Within DFT (LDA), a neutral Li vacancy (site 1 of 2) in rhombohedral Li2NbS6Ta (space group R3) (30 atoms per supercell) is found to have a calculated energy of the lowest unoccupied state relative to the highest occupied state of 0.000 eV.

Nb substituting for Mo (next to 6 Se) in trigonal Mo2SSe3 (space group P3m1) (25% Nb-doped) was studied in hybrid DFT (HSE06) (remark: doubtful: the moment doesn't fit the electron count, so bands are partly filled on this k-mesh), where its calculated energy of the lowest unoccupied state relative to the highest occupied state equals 0.000 eV, its net μ_spin per cell equals 0.517 μB and its largest local spin magnetic moment μ_spin equals 0.428 μB.

monoclinic Cd5S3SeTe (space group Cm) was studied in DFT (PBEsol), where its calculated energy of the lowest unoccupied state relative to the highest occupied state equals 0.000 eV.

Within BLYP, In substituting for Si (site 5 of 5) in monoclinic SiSn (space group Cm) (1/15 substitution) is found to have a calculated energy of the lowest unoccupied state relative to the highest occupied state of 0.000 eV.

Sb substituting for Mo in monoclinic MoTe4W (space group C2/m) (1/4 substitution) was studied in DFT (PBEsol), where its calculated energy of the lowest unoccupied state relative to the highest occupied state equals 0.000 eV.

A neutral Si vacancy (site 3 of 7) in GeSi7 (space group R3m) (32-atom cell) was studied in LAK, where its calculated energy of the lowest unoccupied state relative to the highest occupied state equals 0.000 eV.

Au substituting for Mg (site 2 of 2) in trigonal Cd3Mg2O8Zn3 (space group P3m1) (25% Au-doped) was studied in DFT (PBEsol), where its calculated energy of the lowest unoccupied state relative to the highest occupied state equals 0.000 eV.

A neutral Si interstitial in GeSi4 (space group R3m) (30-atom cell) was studied in DFT (PBEsol), where its calculated energy of the lowest unoccupied state relative to the highest occupied state equals 0.000 eV.

The neutral P self-interstitial in trigonal AlGaNP (space group P3m1) (32-atom supercell at +0.8% (0001) epitaxial strain) was studied in hybrid DFT (HSE06), where its calculated energy of the lowest unoccupied state relative to the highest occupied state equals 0.164 eV, its net μ_spin per cell equals 1 μB and its largest local spin magnetic moment μ_spin equals 0.259 μB.

Within LAK, Si substituting for Ga (next to 1 As and 3 Sb) in trigonal Al3As5Ga3Sb (space group P3m1) (16.7% Si-doped) is found to have a calculated energy of the lowest unoccupied state relative to the highest occupied state of 0.000 eV.

Within hybrid DFT (HSE06), Ge substituting for Ga (site 2 of 2) in In2Ga2SSe3 (space group P3m1) (1 in 8) is found to have a calculated energy of the lowest unoccupied state relative to the highest occupied state of 0.000 eV.

Zr substituting for Ti (site 1 of 2) in rhombohedral AlNi2SbTi2 (space group R3m) (1/8 substitution) was studied in PBEsol+U, where its calculated energy of the lowest unoccupied state relative to the highest occupied state equals 0.175 eV.

Ga substituting for Si in tetragonal SSiZr (space group P4/nmm) (25% Ga-doped) was studied in DFT (LDA), where its calculated energy of the lowest unoccupied state relative to the highest occupied state equals 0.000 eV.

Ta substituting for Sn in trigonal SSeSn (space group P-3m1) (12.5% Ta-doped) was studied in DFT (LDA), where its calculated energy of the lowest unoccupied state relative to the highest occupied state equals 0.000 eV.

Cr substituting for Cd in cubic CdO (space group Fm-3m) (25% Cr-doped) was studied in PBEsol+U (remark: doubtful: the moment doesn't fit the electron count, so bands are partly filled on this k-mesh), where its calculated energy of the lowest unoccupied state relative to the highest occupied state equals 0.000 eV.

A neutral Si vacancy (site 6 of 6) in Ge2Si3 (space group R3m) (40-atom cell) was studied in GFN1-xTB (tight binding), where its calculated energy of the lowest unoccupied state relative to the highest occupied state equals 0.000 eV.